We ran r²SCAN on MnIrPtAu (Pmmm) (on the lattice of TiIrPtAu) and found that its lowest q = 0 optical phonon frequency ν_opt (minus sign if imaginary) is 82.19 cm-1.